When the reaction Ni(dmap)2* + H* → Ni(dmap)* + Hdmap* on Ni/Si-terminated NiSi(111) (Hdmap: 1-dimethylamino-2-propanol, dmap: 1-dimethylamino-2-propoxide) is calculated with RPBE//rev-vdW-DF2 (remark: the saddle is only one stage's, and another may be higher; the barrier may be far too high, as the path may not begin at the reactant's lowest pose; DFT didn't follow the whole path), the barrier height from the separately adsorbed reactants is 3.33 eV.

When the reaction Hf(N(CH3)2)3(NH2)* + H* → Hf(N(CH3)2)2(NH2)* + HN(CH3)2* on Hf/N-terminated HfN(100) is calculated with r²SCAN+rVV10//rev-vdW-DF2 (remark: the same calculation in rev-vdW-DF2 missed its lab check; a much lower path may exist), the barrier height from the separately adsorbed reactants is 2.65 eV.

We ran optB88-vdW//rev-vdW-DF2 on the reaction HI* + O* → OH* + I* on Si-terminated ZrSi2(021) (axes c < a < b) (remark: the same calculation in rev-vdW-DF2 missed its lab check) and found that its barrier height from the separately adsorbed reactants is 0.25 eV.

We ran rev-vdW-DF2 on the reaction Ir(CH2CHCH2)2* + O* → Ir(CH2CHCH2)(CH2CCH2)* + OH* on the Ir(111) surface (remark: this method missed its lab check) and found that its barrier height from the separately adsorbed reactants is 1.17 eV.

We ran rev-vdW-DF2 on CoCl2* + H* → CoCl* + HCl* on Si-terminated CoSi2(111) with a H precoverage of 10.8 per nm² (slab cell with a surface area of 1.12 nm²) (remark: this method missed its lab check on clean surfaces' barriers; the layer rearranges into a higher form than its reference, and a lower one may exist; the barrier may be too low, as DFT didn't follow the whole path) and found that its barrier height from the separately adsorbed reactants is 1.45 eV and its reverse activation energy relative to the separately adsorbed products is 0.54 eV.

We ran rev-vdW-DF2 on the reaction NiCp(NO)* + H* → Ni(NO)* + CpH* on Ni(111) (remark: this method missed its lab check; the path's real top is probably higher; only an estimate, as no saddle converged) and found that its barrier height from the separately adsorbed reactants is 1.12 eV.

When the reaction AlH2* + NiCl2* → AlH2Cl* + NiCl* on the Al-terminated NiAl(100) surface is calculated with RPBE//rev-vdW-DF2, the barrier height from the separately adsorbed reactants is 0.54 eV.

When the surface reaction of acac ligands with adsorbed H2O to adsorbed Hacac and OH on Rh(100) (Hacac: acetylacetone (enol), acac: acetylacetonate) is calculated with r²SCAN+rVV10//rev-vdW-DF2 (remark: the same calculation in rev-vdW-DF2 missed its lab check), the barrier height from the separately adsorbed reactants is 0.08 eV.

When the reaction Ru(C2H5)Cp(CO)2* + O* → Ru(C2H5)(CO)2* + cyclo[CH(O)CHCHCHCH]* on Ru(10-11) is calculated with rev-vdW-DF2 (remark: this method missed its lab check; the saddle is only one stage's, and another may be higher; the barrier may be far too high, as the path may not begin at the reactant's lowest pose; DFT didn't follow the whole path), the barrier height from the separately adsorbed reactants is 1.37 eV.

When the reaction Zr(CH3O)(MeCp)2(CH3)* + H* → Zr(MeCp)2(CH3)* + CH3OH* on Al-terminated D023-ZrAl3(110) is calculated with optB88-vdW//rev-vdW-DF2 (remark: the same calculation in rev-vdW-DF2 missed its lab check; the saddle is only one stage's, and another may be higher; the barrier may be too low, as DFT didn't follow the whole path; DFT didn't follow the whole path), the barrier height from the separately adsorbed reactants is 2.41 eV.

We ran optB88-vdW//rev-vdW-DF2 on the reaction Si3H8* + Br* → SiH3SiH2SiH2* + HBr* on Si-terminated tetragonal MoSi2(112) precovered with 6.5 Br per nm² (1.24 nm² cell) (remark: the same calculation in rev-vdW-DF2 missed its lab check on clean surfaces' barriers; the surface itself rearranges; the layer has a lower arrangement that the search missed; the barrier may be too high, as the path starts above the reactants' lowest state; the layer rearranges into a higher form than its reference, and a lower one may exist) and found that its barrier height from the separately adsorbed reactants is 2.56 eV.

We ran optB88-vdW//rev-vdW-DF2 on H2* + F* ⟶ HF* + H* over the Si termination of HfSi(210) (axes b < c < a) (remark: the same calculation in rev-vdW-DF2 missed its lab check) and found that its barrier height from the separately adsorbed reactants is 1.72 eV.

We ran RPBE//rev-vdW-DF2 on the surface step NbCl5* + Si* → NbCl4* + SiCl* on the Si-terminated NbSi2(10-12) surface carrying 13.7 preadsorbed Si per nm² (slab cell with a surface area of 1.53 nm²) (remark: a ligand has nearly left the adsorbed molecule; the surface itself rearranges; the layer has a lower arrangement that the search missed) and found that its barrier height from the separately adsorbed reactants is 0.80 eV.

We ran RPBE//rev-vdW-DF2 on the surface reaction NH3* + F* ⟶ NH2* + HF* on the Si/Ti-terminated Ti5Si3(0001) slab (remark: the program warned about an electronic state) and found that its barrier height from the separately adsorbed reactants is 2.12 eV.

When Si2H6* + I* → SiH3SiH2* + HI* on the Si-terminated TiSi(210) surface (b < c < a) is calculated with r²SCAN+rVV10//rev-vdW-DF2 (remark: the same calculation in rev-vdW-DF2 missed its lab check; an adsorbate has partly split; only an estimate, as no saddle converged), the barrier height from the separately adsorbed reactants is 1.38 eV.

We ran optB88-vdW//rev-vdW-DF2 on the reaction Al(CH3CH(CH2)CH3)3* + RuCl4* → Al(CH3CH(CH2)CH3)3Cl* + RuCl3* on Al/Ru-terminated RuAl(110) (remark: the same calculation in rev-vdW-DF2 missed its lab check; only an estimate, as no saddle converged; further bonds break past the saddle) and found that its barrier height from the separately adsorbed reactants is 1.56 eV.